DFT results

At the r2SCAN level, tetragonal Sc4ZrTaCo6 (#139) shows a net magnetization of 0.29 μ_B/atom.
At the PET-OMAD-S (machine-learned potential) level, cubic Li2PbSi (#216) shows a mean atomic volume of 20.3 Å3/atom.
According to PBEsol, trigonal CoNi4Al5 (#156) ((0001)-plane biaxial strain: -3.6%) has a strain component in the direction normal to (0001) of 2.305 %.
According to PBEsol, orthorhombic BaLi2Al (#63) has a ρ_calc of 2.657 g/cm³, a mean nearest-neighbour distance of 2.944 Å, a unit-cell parameter a of 4.913 Å, a b-axis length of 11.91 Å, a lattice constant c of 7.614 Å and an average of the 4 shortest interatomic distances from the Li site of 2.846 Å.